Computed values

## CSi3 [P3m1]
DFT-PBEsol results
average DOS within approximately ±0.2 eV of the Fermi level: 0.224 states/eV per atom
avg. Fermi velocity vF: 5.120 10⁵ m/s

## Pt3Cd3AlAs [Pmm2]
r2SCAN+rVV10 results
average DOS within approximately ±0.2 eV of the Fermi level: 0.268 states/eV per atom